Calculated properties

monoclinic ordered ZrSi$_{0.5}$Ge$_{0.5}$(010) slab (space group P2$_{1}$/m), 5.8 Å thick | rev-vdW-DF2 (remark: doubtful: it includes the strain energy of another functional's geometry) | surface energy σ: 1.87 J m-2
bcc W(111) slab, 7.4 Å thick | SevenNet-l3i5 (machine-learned potential) | surface energy σ: 4.78 J m-2 [observed: W (Im-3m): mean surface energy 2.8 J/m² (crystal-vapor)]
w-InN(11-20) slab, 3.6 Å thick | r2SCAN | surface energy σ: 1.30 J m-2
face-centered cubic Rh(311) slab, 17.1 Å thick | PET-OMAD-S (machine-learned potential) | surface energy σ: 2.66 J m-2
tetragonal ordered AgI$_{0.5}$Br$_{0.5}$(100) slab (space group P4/nmm), 8.6 Å thick | PET-OMat-S (machine-learned potential) | surface energy σ: -0.05 J m-2
orthorhombic PdAuSn$_{8}$(100) slab (space group C222), 6.6 Å thick | PET-OMat-S (machine-learned potential) | surface energy σ: 0.36 J m-2
rhombohedral NaBiSe$_{2}$(11-20) slab (space group R3m), 9.8 Å thick | PBE (remark: doubtful: it includes the strain energy of another functional's geometry) | surface energy σ: 0.07 J m-2
tetragonal rutile VO$_{2}$(100) slab, 11.5 Å thick | PBE | surface energy σ: 0.46 J m-2
trigonal Zr$_{2}$VN$_{3}$(10-10) slab (space group P-3m1), 5.4 Å thick | PBEsol (remark: doubtful) | surface energy σ: 2.40 J m-2
monoclinic MgCdZn$_{2}$Te$_{4}$(010) slab (space group Cm), 8.8 Å thick | PBEsol | surface energy σ: 0.31 J m-2
NiO (space group Fm-3m), (001) surface, 6.3 Å film | MACE-MPA-0 (machine-learned potential) (remark: not the ground state) | surface energy σ: 1.49 J m-2
orthorhombic WP$_{2}$(010) slab, 5.6 Å thick | RPBE (remark: doubtful: it includes the strain energy of another functional's geometry) | surface energy σ: 1.18 J m-2
MgNiO2 (space group R-3m), (11-20) surface, 7.4 Å film | PBE (remark: doubtful: it includes the strain energy of another functional's geometry) | surface energy σ: 2.06 J m-2
monoclinic Mg$_{2}$Ti$_{3}$O$_{8}$(100) slab (space group C2/m), 9.7 Å thick | SevenNet-0 (machine-learned potential) | surface energy σ: 0.67 J m-2
B20 MnSi(001) slab, 4.5 Å thick | PBEsol | surface energy σ: 2.43 J m-2
orthorhombic HfGeO$_{4}$(100) slab (space group Cmmm), 6.5 Å thick | PBEsol | surface energy σ: 0.78 J m-2
monoclinic Li$_{4}$NiPdAs$_{4}$(100) slab (space group C2/m), 6.3 Å thick | PW91 (remark: doubtful: it includes the strain energy of another functional's geometry) | surface energy σ: 0.28 J m-2
rhombohedral Pb$_{3}$CdS$_{4}$(11-20) slab (space group R-3m), 6.1 Å thick | PET-OMat-S (machine-learned potential) | surface energy σ: 0.40 J m-2
gamma-MoC(11-20) slab (space group P-6m2), 7.3 Å thick | PBE | surface energy σ: 3.29 J m-2
rhombohedral InBP$_{2}$(11-20) slab (space group R3m), 3.6 Å thick | MACE-MPA-0 (machine-learned potential) | surface energy σ: 0.17 J m-2
rock-salt SnSe (space group Fm-3m), (110) surface, 14.7 Å film | LAK (remark: doubtful: it includes the strain energy of another functional's geometry) | surface energy σ: 0.18 J m-2
trigonal AgIn(11-20) slab (space group P3m1), 4.7 Å thick | PET-OMAD-S (machine-learned potential) | surface energy σ: 0.68 J m-2
TiPdSi2 (space group P21/m), (010) surface, 3.5 Å film | PBEsol | surface energy σ: 1.56 J m-2
B2 AlPt(110) slab, 6.5 Å thick | PBE (remark: doubtful: it includes the strain energy of another functional's geometry) | surface energy σ: 1.10 J m-2
Na2PtH6 (space group Fm-3m), (110) surface, 7.7 Å film | SevenNet-l3i5 (machine-learned potential) | surface energy σ: 0.17 J m-2
rhombohedral CdBe$_{4}$S$_{3}$Se$_{2}$(11-20) slab (space group R3m), 7.2 Å thick | PBEsol | surface energy σ: 0.40 J m-2
orthorhombic RuMnO$_{4}$(010) slab (space group Cmmm), 12.8 Å thick | PBE (remark: doubtful: the run may have ended in a false, metastable or unconverged electronic or spin state) | surface energy σ: 0.80 J m-2
PtSTe (space group P3m1), (11-20) surface, 5.8 Å film | LDA (remark: doubtful: it includes the strain energy of another functional's geometry) | surface energy σ: 1.07 J m-2
orthorhombic TiWO$_{5}$(100) slab (space group Pmn2$_{1}$), 3.8 Å thick | PET-OMat-S (machine-learned potential) | surface energy σ: 0.43 J m-2
hexagonal HfMoP(10-10) slab (space group P-62m), 6.0 Å thick | PBEsol (remark: doubtful: it includes the strain energy of another functional's geometry) | surface energy σ: 2.60 J m-2
tetragonal In$_{2}$WO$_{6}$(001) slab (space group P4$_{2}$/mnm), 19.3 Å thick | PBEsol (remark: doubtful: it includes the strain energy of another functional's geometry) | surface energy σ: 1.23 J m-2
orthorhombic Na$_{2}$SeO$_{4}$(010) slab (space group Fddd), 5.2 Å thick | r2SCAN | surface energy σ: 0.33 J m-2